Computed values

crystal & space group & functional & remark & result \\
\hline
In$_{0.0625}$Al$_{0.125}$Ga$_{0.8125}$N/Al$_{0.8125}$In$_{0.1875}$N heterojunction, (0001) orientation, at the in-plane lattice constant of GaN & - & HSE06 with spin–orbit coupling & this method failed a lab check: barrier for holes & valence-band offset (In0.0625Al0.125Ga0.8125N minus Al0.8125In0.1875N) 0.392 eV \\
La$_2$Ga & Immm & DFT (r2SCAN) & - & V/N 29.6 A^3/atom \\